| Compound | Symmetry | Case | Theory | Result |
|---|---|---|---|---|
| inverse spinel Mg2TiO4 | Imma | P at the O position (next to 3 Mg and 1 Ti), 1 in 16 | DFT (PBEsol) | theoretical maximum bandgap in the neighbourhood of the Fermi energy 0.928 eV; theoretical HOMO-LUMO gap 0.000 eV |
| intermetallic Ru2RhAl3 | P-3m1 | neutral Rh vacancy, 36-atom cell | TM | D(E) averaged from about 0.4 eV below to about 0.4 eV above EF 0.520 states/eV per atom |
| NiPS | Pca21 | neutral S-on-P antisite, 24-atom cell | optB88-vdW | D(E) averaged from about 0.4 eV below to about 0.4 eV above EF 0.585 states/eV per atom |
| calcium indium germanide Ca3In4Ge2 | P31m | neutral In vacancy (12-fold site), 27-atom cell, from the pure elements | DFT (r2SCAN) | formation energy E_f 0.32 eV |